DFT results

When the AlH(CH<sub>2</sub>)(CH<sub>3</sub>) + CH<sub>4</sub> abstraction channel of the gas-phase AlH(CH<sub>3</sub>)<sub>2</sub> + CH<sub>3</sub> reaction is calculated with CCSD(T)//ωB97X-D3(BJ), the 298 K reaction enthalpy is -28.5 kJ mol⁻¹.

We ran ωB97M-V//PBE0-D3(BJ) on the gas-phase reaction WO2 → WO + O (remark: not checked against measurements; unsure, as CCSD(T) disagrees; spin-contaminated; spin-orbit coupling is treated only roughly; a ground state's spin is unsure) and found that its ΔH_298K of reaction is 632.4 kJ mol⁻¹.

When the gas-phase reaction Ir(allyl)(chd) + NH3 → Ir(NH2)(chd) + propene (chd: 1,3-cyclohexadiene) is calculated with CCSD(T)//PBE0-D3(BJ) (remark: not checked against measurements), the ΔH_298K for the reaction is 42.5 kJ mol⁻¹.

We ran r2SCAN-D4//ωB97X-D3(BJ) on the gas-phase ligand exchange Ru(C2H5)Cp(CO)2 + Al(CH3)3 → Ru(CH3)Cp(CO)2 + Al(C2H5)(CH3)2 (remark: not checked against measurements) and found that its 298 K reaction enthalpy is 15.1 kJ mol⁻¹.

When the gas-phase reaction AlBr2I → AlBr2 + I is calculated with optB88-vdW//PBE0-D3(BJ) (remark: not checked against measurements), the ΔH_298K of reaction is 304.3 kJ mol⁻¹.

When the gas-phase reaction Ta(NtBu)(NEtMe)3 + H2O → Ta(NtBu)(NEtMe)2(OH) + HNEtMe is calculated with ωB97M-V//PBE0-D3(BJ) (remark: not checked against measurements), the ΔH_298K for the reaction is -49.6 kJ mol⁻¹, the free energy change ΔG for the reaction at 298 K, 1 bar is -62 kJ mol⁻¹, the free energy change ΔG for the reaction at 500 K, 1 bar is -73 kJ mol⁻¹ and the free energy change ΔG for the reaction at 700 K, 1 bar is -84 kJ mol⁻¹.

When the gas-phase reaction CH2NH → HCN + H2 is calculated with ωB97M-V//PBE0-D3(BJ) (remark: not checked against measurements), the ΔH_298K of reaction is 51.8 kJ mol⁻¹.

When the gas-phase reaction SnH3Et → SnH4 + C2H4 is calculated with PBE0-D3(BJ) (remark: not checked against measurements), the ΔH_298K for the reaction is 117.1 kJ mol⁻¹ and the ΔS of reaction at T = 298 K and p = 1 bar is 123 J/(mol K).